Simulation summary

Task: estimate the r2SCAN result for Pb at the Σ5 (210)/[001] symmetric tilt GB in body-centred cubic Mo (ground-state solute position, one solute per 0.89 nm² of boundary).
Answer: distance from the Pb solute to the nearest Mo atom 2.90 Å, Q_Bader(Pb solute) -0.35 e and V_Voronoi of the Pb solute 19.7 Å³